| compound | symmetry | method | remark | energy of mixing from Pt3Ge and Pt3Si in the I4/mcm structure [meV/atom] |
|---|---|---|---|---|
| Pt12Si3Ge | P-42m | HSE06 | doubtful: the cell and its end members may not have kept one structure | 2.547 |